formula & space group & theory & mean atomic volume [Å3/atom] \\
\hline
TaCoCu4 & F-43m & DFT-HSE06 & 12.3 \\
monoclinic AgAl$_{4}$Cu & C2/m, No. 12 & PET-OMat-S (machine-learned potential) & 15.9 \\